HSE06 gives C_i defect near the interface of nitrided SiO2 on the (11-20) face of 4H-SiC (0.1 Å into the amorphous SiO2 from interface 2, bonded to 1 H + 1 N + 1 Si at charge +2, bonded to 1 O + 2 Si at charge -2) (remark: one site in one model; one charge is only metastable; includes a wider rearrangement of the stack; its rebonding leaves an atom further out short of a bond; not converged with the cell's size; this method missed its lab check) a (-1/-2) charge transition level above the VBM of 4H-SiC of 3.22 eV, a -1/-2 transition level below the CBM of 4H-SiC of -0.09 eV, a -1/-2 trap level above the valence band edge of amorphous SiO2 of 5.82 eV and a depth of the (-1/-2) defect level below the conduction band edge of amorphous SiO2 of 1.65 eV.